Computed values

When 119Sn Mössbauer spectroscopy of Heusler Ni2TiSn is calculated with DFT (r2SCAN), the Sn Mössbauer shift δ (w.r.t. CaSnO3 or SnO2) is 1.20 mm/s and the quadrupole splitting ΔEQ of Sn is 0.00 mm/s.
When the 119Sn Mössbauer spectrum of PdInSn (Fmmm) is calculated with DFT (r2SCAN), the Sn Mössbauer shift δ (w.r.t. CaSnO3 or SnO2) is 2.25 mm/s, the quadrupole splitting ΔEQ of Sn is 0.90 mm/s, the EFG tensor eigenvalue Vzz for Sn is -10.2 ×10²¹ V/m² and the quadrupole asymmetry parameter for tin is 0.61.
When 119Sn Mössbauer spectroscopy of Mg5ZnSn intermetallic (P4/mmm, #123) is calculated with DFT (r2SCAN), the Sn Mössbauer shift δ (w.r.t. CaSnO3 or SnO2) is 1.94 mm/s, the quadrupole splitting ΔEQ of Sn is 0.27 mm/s, the EFG tensor eigenvalue Vzz for Sn is -3.29 ×10²¹ V/m² and the quadrupole asymmetry parameter for tin is 0.00.
When the 119Sn Mössbauer spectrum of Ca4SnBi2 (C2/m) is calculated with r2SCAN+rVV10, the Sn Mössbauer shift δ (w.r.t. CaSnO3 or SnO2) is 2.13 mm/s, the quadrupole splitting ΔEQ of Sn is -3.15 mm/s, the EFG tensor eigenvalue Vzz for Sn is 37.7 ×10²¹ V/m² and the quadrupole asymmetry parameter for tin is 0.25.